Calculated properties

We ran SevenNet-l3i5 (machine-learned potential) on HfAl₂SrO₆ (R32, No. 155) and found that its formation energy from the elements is -3.00 eV atom⁻¹.
When Al₂InYN₄ (Pmmm, No. 47) (under 2.5 GPa) is calculated with HSE06@PBE, the computed minimum direct energy gap is 2.463 eV.
We ran LAK on SnHfGeSi₃N₈ (Pm, No. 6) (under 6 GPa) and found that its computed minimum direct energy gap is 2.775 eV.
We ran r2SCAN+D3(BJ)-ATM on ZnMgO₂ (C2/m, No. 12) (+3% [010] uniaxial strain) and found that its total energy per atom referenced to zero strain is 6.858 meV atom⁻¹ and its uniaxial stress (+ tensile, − compressive) is 7.515 GPa.
When V₃MoS₈ (C2/m, No. 12) is calculated with PBEsol, the V/N is 15.6 Å³ per atom.
When Ru₃Gd₅Be₂ (I2₁3, No. 199) is calculated with PBE+U, the V/N is 21.3 Å³ per atom.
When Cu₄PtCo₂ (R3m, No. 160) is calculated with LDA (VWN), the density of states within about 0.2 eV of the Fermi energy is 0.804 states/eV per atom, the spin polarization near EF is -57.43 % and the maximum local spin moment is 1.669 μ_B.
As measured, unstrained HgGa2S4 (I-4) has a smallest direct gap of 2.84 eV. When mercury thiogallate (Ama2, No. 40) (ε_biax = +2.4% in the (001) plane, all other strains zero) is calculated with PBE, the computed minimum direct energy gap is 0.632 eV.
We ran PBEsol on Ti3VSi3Ge (Pm) and found that its formation energy from the elements is -0.52 eV atom⁻¹.
We ran PET-MAD-S 1.6 (machine-learned potential) on lutetium monosulfide (F-43m, No. 216) and found that its E − E_rocksalt is 560.0 meV atom⁻¹.
When CrCoGe₂ (P2₁, No. 4) (-3% [001] uniaxial strain) is calculated with PBE, the lattice parameter along the a axis is 4.791 angstrom, the lattice constant b is 4.681 angstrom, the lattice parameter c is 4.614 angstrom, the density is 8.222 g cm⁻³, the average nearest-neighbor distance is 2.387 angstrom and the smallest first-neighbour distance of cobalt is 2.366 angstrom.
When AlInP₂ (P3m1, No. 156) (P3m1 ordering, 33% unlike pairs) is calculated with MS2, the energy per atom referenced to the P3m1-ordered phase with 17% unlike pairs is -1.766 meV atom⁻¹.